{"compound": "fcc copper", "system": "Cu-vacancy-assisted migration of Cu-site Ag, path: the lowest for long-range travel", "method": "DFT-PBEsol", "remark": "this method missed its lab check", "activation energy for migration under hydrostatic strain, volume change -1.5% [eV]": 0.841, "activation energy for migration under hydrostatic strain, volume change +1.5% [eV]": 0.791, "minimum hopping barrier among orientations at ε_biaxial = -2% in the (111) plane [eV]": 0.859, "minimum hopping barrier among orientations at ε_biaxial = +2% in the (111) plane [eV]": 0.786, "diffusion barrier for the most favourable orientation under uniaxial [100] loading, strain -1% [eV]": 0.787, "diffusion barrier for the most favourable orientation under uniaxial [100] loading, strain +1% [eV]": 0.766}
{"compound": "amorphous In-Ga-Zn oxide (In:Ga:Zn = 4:2:3)", "system": "In atom (bonded to 5 O; 3.83 Å from the defect) at an O vacancy holding one H (charge +1; as H on metal; the missing O was bonded to 3 In; nearest metals In at 2.0 Å, In at 2.5 Å, Zn at 2.8 Å, In at 2.9 Å and In at 3.3 Å)", "method": "DFT-r2SCAN", "remark": "such values missed their lab check, which had only other elements; a learned potential made the glass", "¹¹⁵In quadrupolar coupling constant C_Q [MHz]": 353, "quadrupolar asymmetry": 0.28}
{"compound": "AlFI₂(ads) → AlI₂(ads) + F(ads) on RhAl(110) with mixed Al/Rh termination", "method": "harmonic transition-state theory on optB88-vdW//rev-vdW-DF2", "remark": "the same calculation in rev-vdW-DF2 missed its lab check on barriers; a pose with a barely broken bond is lower; only an estimate, as no saddle converged", "log10(k_rev/s⁻¹) at 300 °C, per site at unit coverages": 11.7}
{"compound": "rhodium metal (Rh)", "space_group": "Fm-3m, No. 225", "system": "free-standing (100) nanofilm (thickness 0.95 nm), d = 5 ML, current parallel to [011], T = 300 K", "method": "RPBE on rescaled r²SCAN geometries", "remark": "not checked against measurements", "width-normalised ballistic conductance for a chemical potential shift of -0.2 eV [G₀/nm]": 22.9, "width-normalised ballistic conductance for a chemical potential shift of -0.1 eV [G₀/nm]": 21.9, "width-normalised ballistic conductance for a chemical potential shift of +0.1 eV [G₀/nm]": 22.9, "width-normalised ballistic conductance for a chemical potential shift of +0.2 eV [G₀/nm]": 23.0}